rev-vdW-DF2 gives the (010) surface plane of orthorhombic hafnium molybdenum nitride (HfMoN₂) in Pnma, orthorhombic (slab thickness = 6.0 Å) an E_vac − EF of 4.03 eV.
DD-PBE0 gives monoclinic ordered MoS₁.₂₅Te₀.₇₅ in Pm, monoclinic a theoretical largest Eg near the Fermi energy of 0.888 eV and a theoretical HOMO-LUMO energy gap ΔEHL of 0.888 eV.
GGA-PBEsol predicts that orthorhombic ordered Sc₂CS₀.₅Te₀.₅ in Amm2, orthorhombic has a DOS within ~0.4 eV of EF of 0.238 states/eV per atom.
r²SCAN predicts that Zr at the Nb position in foordite (tin niobate) (12.5% Zr doping) has an a of 17.14 Å, a unit-cell edge length b of 4.914 Å, a unit-cell parameter c of 5.609 Å, an avg. dopant–NN distance (6 neighbors) of 2.104 Å and a volumetric strain based on volume per atom of 0.673 %.
MS-PBEl predicts that Pt at the Ni position (next to 1 Ge, 3 Ni, 6 Ru and 4 Si) in trigonal Ge2 Ni5 Ru2 Si2 in P3m1, trigonal (1-in-15 replacement) has a DOS within ~0.4 eV of EF of 0.578 states/eV per atom.
GGA-PBEsol predicts that Cu at the Al position (site 3 of 3) in ZrGa2-type TiAl₂ (1-in-24 replacement) has a DOS within ~0.4 eV of EF of 0.515 states/eV per atom.
PET-OMat-S (machine-learned potential) predicts that hexagonal Sc-Ru-Ga compound Sc₆RuGa₂ in P6̄2m, hexagonal (remark: without LO-TO splitting) has a highest Γ-point phonon frequency of 236 cm⁻¹.
GGA-PBEsol predicts that hexagonal scandium ruthenium phosphide (Sc₂Ru₁₂P₇) in P6̄, hexagonal has a DOS within ~0.4 eV of EF of 0.529 states/eV per atom.